Calculated properties

| Crystal | Symmetry | System | Functional | Remark | Result |
|---|---|---|---|---|---|
| scandium aluminum nitride ScAlN2 | R3m | neutral Al interstitial, 28 atoms/cell | r2SCAN meta-GGA | - | largest shift of a host atom 0.264 Å |
| W-Mo compound WMo5 | C2/m | (100) surface, thickness t = 15.4 Å | r2SCAN meta-GGA | - | surface energy 3.1 J/m2 |
| FeCoB | Pbcm | (010) surface, 10.1 Å film | DFT (PBE) | - | density of states within about 0.2 eV of the Fermi level 0.953 states/eV per atom; spin polarisation near the Fermi level -47.55 %; largest spin moment on one atom 2.639 μB |
| SiGeO4 (110) | I41md | thickness t = 6.5 Å | DFT (PBEsol) | - | ionization energy 8.5 eV |
| Ti2MoNi | Fm-3m | neutral Ni vacancy, 32-atom cell | DFT (PBEsol) | - | mean outward shift of the defect site's first shell of neighbours -0.031 Å; largest shift of a host atom 0.031 Å |
| TaMoTeSe3 | - | two-dimensional (2D) nanosheet | WC | doubtful: it includes the strain energy of another functional's geometry | energy of mixing from TaMoTe4 and TaMoSe4 as such sheets -3.956 meV/atom |
| Cd2HgS2Se | P3m1 | - | PET-MAD-S 1.6 (machine-learned potential) | - | volume 27 Å³/atom |
| Mo | Im-3m | - | PBEsol+SOC | - | density of states within about 0.2 eV of the Fermi level 0.634 states/eV per atom; mean Fermi velocity 7.698 10⁵ m/s |
| TiVGe2Si2 | F222 | - | DFT (PBEsol) | - | bulk modulus 153 GPa |
| tetragonal ZrO2 | - | neutral Zr vacancy, zirconium-rich, 24 atoms/cell | DFT (PBE) | doubtful: it includes the strain energy of another functional's geometry | formation energy 15.8 eV |
| gamma-SnF2 | P41212 | (001) surface, 10.2 Å film | PET-MAD-S 1.6 (machine-learned potential) | - | surface energy 0.2 J/m2 |
| CoNi2Si6 | P-3m1 | (11-20) surface, 3.8 Å film | WC | doubtful: it includes the strain energy of another functional's geometry | surface energy 1.7 J/m2 |
| 3R-NbS2 | - | two-dimensional (2D) nanosheet, thickness 1 layer | PBE+D3(BJ) | - | cleavage energy 0.5 J/m2 |
| WMoS2Te2 | P-6m2 | - | rev-vdW-DF2 | doubtful | shear modulus (Hill average) 23.13 GPa; Young's modulus (Hill average) 60.26 GPa; elastic constant C11 128.8 GPa; elastic constant C12 91.32 GPa; elastic constant C13 12.31 GPa; elastic constant C33 53.68 GPa |
| indium gallium selenide InGaSe2 | P3m1 | two-dimensional (2D) nanosheet, 3 monolayers | DFT-LDA | doubtful | electron affinity 4.9 eV |
| thallium oxide Tl2O | R-3m | two-dimensional (2D) nanosheet, thickness 1 layer | PBE+D4 | - | ionization energy 4.7 eV |
| Mg2TeS | P-4m2 | neutral Te vacancy, 32 atoms/cell | DFT (PBE) | - | mean outward shift of the defect site's first shell of neighbours -0.365 Å; largest shift of a host atom 0.370 Å |
| indium arsenide InAs | P3m1 | neutral H at an interstitial site, 36-atom supercell at +2% equibiaxial strain parallel to (0001), In-rich growth conditions | DFT (PBEsol) | doubtful | formation energy 0.9 eV |
| cesium potassium palladium chloride CsKPdCl4 | Imma | - | r2SCAN meta-GGA | doubtful: it includes the strain energy of another functional's geometry | formation energy -1.6 eV/atom |
| monoclinic CoGe | C2/m | (100) surface, 5.6 Å film | r2SCAN meta-GGA | doubtful: it includes the strain energy of another functional's geometry | surface energy 1.9 J/m2 |
| Ga2AlBAs4 | P3m1 | - | HSE06 hybrid DFT | - | calculated band gap 0.6 eV |
| BiSbS3 | Pnma | two-dimensional (2D) nanosheet, 2 monolayers | RPBE+D3 | - | electron affinity 3.9 eV |
| Pd2Te2SeS | P3m1 | I substituting for Se (site 2 of 2), 1 in 6 | PBE+D3(BJ) | - | substitution energy 0.2 eV |
| ScCdInO4 | R3m | neutral Cd interstitial, 28-atom cell, from the pure elements | DFT (PBEsol) | doubtful | formation energy 3.2 eV |